In7Pd2Y3 [No. 166]
functional: DFT-r2SCAN
average DOS within approximately ±0.4 eV of the Fermi level: 0.468 states/eV per atom

IrNbSi [No. 62]
functional: HSE12s
average DOS within approximately ±0.4 eV of the Fermi level: 0.215 states/eV per atom

Al3Sb2As [Cmcm], -2.4% uniaxial strain along [001]
functional: DFT-r2SCAN
average DOS within approximately ±0.4 eV of the Fermi level: 0.262 states/eV per atom
energy difference ΔE with respect to the unstrained lattice: 3.876 meV atom⁻¹
applied uniaxial stress (σ > 0 for tension): -2.362 GPa

CuPt6Sb [No. 123], P4/mmm-type order, 33% pairs of dissimilar atoms
functional: DFT-HSE06
average DOS within approximately ±0.4 eV of the Fermi level: 0.526 states/eV per atom

Co2MnPt9 [No. 123]
functional: PBEsol+SOC
average DOS within approximately ±0.4 eV of the Fermi level: 1.210 states/eV per atom
highest spin magnetic moment among all atomic sites: 3.691 μB
max. abs. orbital moment on a single atom: 0.063 μB

CGe2Sn3 [No. 115]
functional: TASK
average DOS within approximately ±0.4 eV of the Fermi level: 0.089 states/eV per atom

Nb3Ta8 [No. 12], (001) in-plane biaxial strain of -3%
functional: SOGGA
average DOS within approximately ±0.4 eV of the Fermi level: 1.328 states/eV per atom

Fe8MnNi3 [No. 47]
functional: WC
average DOS within approximately ±0.4 eV of the Fermi level: 1.064 states/eV per atom
spin polarisation near the Fermi level: -39.09 %
highest spin magnetic moment among all atomic sites: 3.037 μB

CuFeGa8Rh6 [No. 139]
functional: DFT-PBEsol
average DOS within approximately ±0.4 eV of the Fermi level: 0.409 states/eV per atom
spin polarisation near the Fermi level: -1.20 %
highest spin magnetic moment among all atomic sites: 1.433 μB

PSiTe2Y4 [No. 74]
functional: DFT-HSE06
average DOS within approximately ±0.4 eV of the Fermi level: 0.229 states/eV per atom

Ge4HfNb4Ti2Zr [No. 38], +2% strain along the [100] axis, no transverse cell relaxation
functional: DFT-r2SCAN
average DOS within approximately ±0.4 eV of the Fermi level: 0.548 states/eV per atom
energy difference ΔE with respect to the unstrained lattice: 6.417 meV atom⁻¹
applied uniaxial stress (σ > 0 for tension): 5.779 GPa

GaMgNiO4 [No. 74], (100) in-plane biaxial strain of +1%
functional: mTASK
average DOS within approximately ±0.4 eV of the Fermi level: 0.130 states/eV per atom
spin polarisation near the Fermi level: 99.85 %
highest spin magnetic moment among all atomic sites: 0.974 μB

Pt3Se8W [No. 12]
functional: r²SCAN+rVV10
average DOS within approximately ±0.4 eV of the Fermi level: 0.345 states/eV per atom

AuIn2 [No. 62], (001) in-plane biaxial strain of -3%, no out-of-plane cell relaxation
functional: OFR2
average DOS within approximately ±0.4 eV of the Fermi level: 0.372 states/eV per atom

Cr2TaWN4 [P3]
functional: v2-sregTM
average DOS within approximately ±0.4 eV of the Fermi level: 0.475 states/eV per atom
spin polarisation near the Fermi level: -6.19 %
highest spin magnetic moment among all atomic sites: 1.428 μB

F6RaRb [No. 200]
functional: mTASK
remark: doubtful: the cells may differ in a second way, such as a distortion that only some of them made, so their differences needn't come from the stated change
average DOS within approximately ±0.4 eV of the Fermi level: 0.961 states/eV per atom

Ga2In5N8Sb [No. 156]
functional: DFT-r2SCAN
average DOS within approximately ±0.4 eV of the Fermi level: 0.111 states/eV per atom

Cu2MnSbS4 [Fmm2], spins parallel
functional: WC
average DOS within approximately ±0.4 eV of the Fermi level: 0.331 states/eV per atom
spin polarisation near the Fermi level: 55.58 %
highest spin magnetic moment among all atomic sites: 3.459 μB

Np2Te5 [No. 137]
functional: mBEEF
remark: doubtful: the cells may be in different spin or electronic states, so their differences needn't come from the stated change
average DOS within approximately ±0.4 eV of the Fermi level: 1.228 states/eV per atom
spin polarisation near the Fermi level: 84.61 %

AlYZn [No. 194], same cell size and shape as YZnSn
functional: DFT-HSE06
average DOS within approximately ±0.4 eV of the Fermi level: 0.509 states/eV per atom

S2Se5TeZr4 [No. 156]
functional: DFT (LDA)
average DOS within approximately ±0.4 eV of the Fermi level: 0.217 states/eV per atom

In2GaAs3 [C2/m], +2% biaxial strain in the (001) plane
functional: DFT-r2SCAN
average DOS within approximately ±0.4 eV of the Fermi level: 0.323 states/eV per atom
energy difference ΔE with respect to the unstrained lattice: 7.922 meV atom⁻¹
direction-averaged in-plane stress σ_ip (positive for tension): 2.684 GPa

HfMoNb2S8 [No. 44]
functional: DFT (LDA)
average DOS within approximately ±0.4 eV of the Fermi level: 0.642 states/eV per atom

C2HfN2Ti2Zr [No. 12]
functional: r²SCAN+D3(BJ)
average DOS within approximately ±0.4 eV of the Fermi level: 0.318 states/eV per atom

In2Ru [No. 123]
functional: DFT-r2SCAN
average DOS within approximately ±0.4 eV of the Fermi level: 0.445 states/eV per atom
polycrystalline shear modulus in the Voigt-Reuss-Hill approximation: 60.98 GPa
Hill-averaged Young's modulus: 155.7 GPa
Poisson's ratio (Voigt–Reuss–Hill average): 0.277
isotropic aggregate V_P: 4.766 km s⁻¹
v_t (polycrystal): 2.648 km s⁻¹

V9Nb2 [C2/m], at 3 GPa
functional: DFT-PBEsol
average DOS within approximately ±0.4 eV of the Fermi level: 1.539 states/eV per atom

SrOsFeO6 [P-31m]
functional: DFT-r2SCAN
remark: not the ground state
average DOS within approximately ±0.4 eV of the Fermi level: 0.416 states/eV per atom
spin polarisation near the Fermi level: -28.46 %
highest spin magnetic moment among all atomic sites: 2.396 μB

HfNi3PdSb4Zr2 [No. 6], same cell size and shape as HfZr2PdNi3As4
functional: DFT-HSE06
average DOS within approximately ±0.4 eV of the Fermi level: 0.256 states/eV per atom

In3Rh2Ru [No. 139], I4/mmm-type order, 67% pairs of dissimilar atoms
functional: DFT-r2SCAN
remark: doubtful: the average over energy may be far from the value at the Fermi level itself, and can even change the other way
average DOS within approximately ±0.4 eV of the Fermi level: 0.301 states/eV per atom

Pd5Sn [Pmmn]
functional: BLYP
average DOS within approximately ±0.4 eV of the Fermi level: 0.722 states/eV per atom

CrPd2 [No. 69]
functional: MS1
average DOS within approximately ±0.4 eV of the Fermi level: 0.659 states/eV per atom
highest spin magnetic moment among all atomic sites: 2.903 μB

Ag2O4Sc [No. 88], (001) in-plane biaxial strain of +1%
functional: DFT-r2SCAN
remark: doubtful: the average over energy may be far from the value at the Fermi level itself, and can even change the other way
average DOS within approximately ±0.4 eV of the Fermi level: 0.507 states/eV per atom